Simulation summary

According to PBE, AuCu3Sn4 in P2/m (+1.6% biaxial strain in the (001) plane) has an a of 5.306 Å, a lattice parameter b of 4.346 Å, a cell length c of 7.208 Å, a crystal density of 8.616 g/cc, an average nearest-neighbor distance of 2.689 Å and a shortest Au–neighbor distance in the first coordination shell of 2.653 Å.